Simulation summary

Na2MgCd [P63/mmc], +1.5% uniaxial strain along [1-100] by LDA -> mean atomic volume 26 Å3/atom
Mg2SnGeO6 [R3] by rigid-ion Morse (force field) -> mean atomic volume 11 Å3/atom